Calculated properties

ilmenite-type LiAsO3 [R-3], element: Li by r2SCAN+rVV10, harmonic => 1D u_rms(Li) at 298 K (r2SCAN) 0.112 Å
Mg3Li2Si2 [R3m, #160], element: Li by r2SCAN, harmonic => 1D u_rms(Li) at 298 K (r2SCAN) 0.150 Å